Simulation summary

## the reaction CCHCHCO* → CCHCHC* + O* on Ni(111)
optB88-vdW//rev-vdW-DF2 results
remark: the same calculation in rev-vdW-DF2 missed its lab check
activation barrier from the adsorbed reactant: 1.12 eV

## gas-phase reaction Mg(iPrCp)2 → Mg(iPrCp) + iPrCp
a collision-limit estimate on r2SCAN-D4//PBE0-D3(BJ) results
remark: not checked against measurements
log10 of an upper bound on the high-pressure rate constant in s⁻¹ (200 °C): -13.7
log10 of an upper bound on the high-pressure rate constant in s⁻¹ (300 °C): -7.6
log10 of an upper bound on the high-pressure rate constant in s⁻¹ (400 °C): -3.2

## amorphous gallium-zinc oxide (5:1 Ga:Zn), Zn atom (bonded to 4 O at 1.92 to 2.05 Å), quenched sample no. 2, free of defects
r²SCAN results
remark: such values missed their lab check; a learned potential made the glass
quadrupole coupling C_Q of ⁶⁷Zn: 44.0 MHz
field-gradient asymmetry η: 0.18

## the aqueous cleavage of the Si-O bond of SiF3-OB(OH)2 (a cluster model of borosilicate glass) by OH⁻, 3 further explicit waters, etchant at 1 mol/L, an alternative to the lowest path found, associative path
DLPNO-CCSD(T)/CBS//B3LYP-D4 plus ωB97M-V/SMD solvation results
remark: this method missed its lab check
Gibbs energy barrier at 25 °C (largest rise from the reactants or any minimum reached first): 78.3 kJ/mol

## monoclinic gallia, N on the O site (NO), O_3c site (two Ga_tet neighbors), charge 0, 1 unpaired spin, 1E20 defects/cc
HSE06 (partly with r2SCAN force constants) + T-matrix and Boltzmann transport results
remark: the same calculation in r2SCAN missed its lab check; leaves out scattering by the defect's spin or reorientation; the longest shear waves are probably too slow
mean phonon-defect scattering rate (1 THz): 0.021 ns⁻¹

## CCCHCC* → CCHCC* + C* on Ru(10-11)
harmonic transition-state theory on r2SCAN+rVV10//rev-vdW-DF2 results
remark: the same calculation in rev-vdW-DF2 missed its lab check on barriers
log10 of the forward rate constant in s⁻¹ (200 °C): 4.0
log10 of the forward rate constant in s⁻¹ (300 °C): 5.6
log10 of the forward rate constant in s⁻¹ (400 °C): 6.7
log10 of the backward rate constant in s⁻¹ (300 °C, per site at unit coverages): -2.0

## 180° polarization domain wall on the (010) plane of orthorhombic Hf0.821Ce0.179O2 (space group No. 29, Pca2_1), opposite tetragonal pattern on the two sides, polar layers in registry, local Pbca structure, one random alloy configuration, 168-site supercell
r2SCAN+rVV10 results
mean bond length of Hf (inside a domain): 2.153 Å
mean bond length of Ce (inside a domain): 2.291 Å
mean bond length of Hf (at the wall): 2.149 Å

## O vacancy near the interface of SiO2 on a Si0.75Ge0.25(110) layer strained to the Si lattice, in a-SiO2, 3.4 Å from interface 2, site bonded to 2 Si, EF at the Si0.75Ge0.25 VBM, referenced to molecular O2
HSE results
remark: one site in one model; probably a metastable form; not checked against measurements
formation energy (charge +1): 6.54 eV

## elemental silver (space group No. 225), brittle cleavage along a (111) sheet of Cu solutes occupying Ag lattice sites, Cu coverage 3.42 atoms nm⁻² or 1 per 4 primitive 1×1 cells, no net cell charge, cleavage through a 2.37 Å interlayer gap
r²SCAN results
rigid separation energy (at a rigid opening of 0.25 Å): 0.161 J/m²
rigid separation energy (at a rigid opening of 0.45 Å): 0.403 J/m²
rigid separation energy (at a rigid opening of 0.51 Å): 0.481 J/m²
rigid separation energy (at a rigid opening of 0.65 Å): 0.662 J/m²
rigid separation energy (at a rigid opening of 0.9 Å): 0.959 J/m²
rigid separation energy (at a rigid opening of 1.4 Å): 1.408 J/m²

## breaking of the In-N bond in a cluster model of InN, InCl2(H2O)-NH2, on reaction with HBr in the aqueous phase, via initial addition of the incoming ligand to the metal, 1 M etchant as a preformed complex, 3 added explicit waters
ωB97M-V/SMD//B3LYP-D4 results
remark: this method missed its lab check; includes the metal's uptake of water; the metal may hold too few waters
electronic energy of the reactant complex relative to the separated reactants: -122.7 kJ/mol
electronic energy of the intermediate relative to the separated reactants (with the bond whole and a new group other than water on the metal): -129.6 kJ/mol
electronic energy of the second transition state relative to the separated reactants (In-N breaks): -75.9 kJ/mol
electronic energy of the product complex relative to the separated reactants: -109.2 kJ/mol

## palladium (space group No. 225), S–vacancy complex, S neighboring 8 Pd, incl. vacancy formation, μ_S from H2S with H2 as product
PBEsol on rescaled r2SCAN geometries results
remark: not checked against measurements; run without spin, though r2SCAN would give the crystal moments
solution energy (without zero-point energy): 0.11 eV
solution energy (with zero-point energy from r2SCAN): 0.01 eV

## SiHCH3 adsorbed on Si-terminated NbSi2(10-12)
optB88-vdW//rev-vdW-DF2 results
remark: the same calculation in rev-vdW-DF2 missed its lab check
formation energy (against CH4(g), SiH4(g) and H2(g)): -0.56 eV

## CuAu-I ordered In0.5Ga0.5As, Ga vacancy (VGa), N↑ − N↓ equivalent to 1 μB at q = -2 and 0 μB at q = -3
HISS results
remark: such values missed their lab check
emission width at 0 K (hole capture at charge -3): 0.08 eV

## the gas-phase protolysis MoCl4 + (CH3)2NNH2 → Mo(CH3N(CH3)NH)Cl3 + HCl
ωB97X-D3(BJ) results
activation entropy at 298 K and 1 bar (from separated reactants, triplet path): -183.1 J/(mol K)
zero-point contribution to the activation enthalpy (from separated reactants, triplet path): -4.9 kJ/mol

## the reaction CH3C(CH)OH* → CH3C(CH)O* + H* on Cu(111)
harmonic transition-state theory on rev-vdW-DF2 results
remark: this method missed its lab check on barriers
log10 of the forward rate constant in s⁻¹ (200 °C): 6.3
log10 of the forward rate constant in s⁻¹ (300 °C): 7.5
log10 of the forward rate constant in s⁻¹ (400 °C): 8.3
log10 of the backward rate constant in s⁻¹ (300 °C, per site at unit coverages): 5.8

## pristine anatase TiO2(101), ordered monolayer of the alcohol C8H18O (R-OH → RO* + H*, R = octyl, H* on a surface anion), 5.17 molecules/nm², 2 per cell
r2SCAN+rVV10 on rev-vdW-DF2 geometries results
remark: not checked against measurements; protons moved, so the layer isn't quite the equation's product
reaction energy per molecule (from the uncoated surface and the gas, negative if favourable): -1.66 eV